Cu2ZnTiS4 (I-4, #82); DFT-r2SCAN; energy relative to the I-42m phase -1.23 meV per atom
BaSrZr2O6 (P4/mmm, #123); DFT-r2SCAN (remark: doubtful: it includes the strain energy of another functional's geometry); energy relative to the I-42m phase 10.21 meV per atom